Computed values

We ran HSE06 hybrid DFT on CoIrNbRu [Pmmm, orthorhombic] (+1.6% isotropic strain within the (001) plane) (remark: without LO-TO splitting) and found that its highest zone-center phonon frequency is 222 cm⁻¹.
When Hg7MgSSe7 [P3m1, trigonal] is calculated with PET-MAD-S 1.6 (machine-learned potential), the elastic constant C44 is 13.07 GPa, the Poisson's ratio (Hill average) is 0.358, the longitudinal speed of sound in a polycrystal is 3.050 km/s, the transverse speed of sound in a polycrystal is 1.432 km/s and the elastic Debye temperature is 156.4 K.